1. 4H-SiC, silver substituting for silicon (AgSi), 4H polytype, charge +1, spin 1, on the hexagonal site of Si, about C1 symmetry, nucleus: C with 3 Si at 1.85 to 1.89 Å and 1 Ag at 2.12 Å, 3.51 Å from the atom with the most spin: PBEsol on HSE06 geometries ¹³C Fermi contact term a 7.12 MHz, dipolar ¹³C hyperfine coupling constant T (A∥ = a_iso + 2T) 8.26 MHz, local spin population from Voronoi analysis 0.192 electrons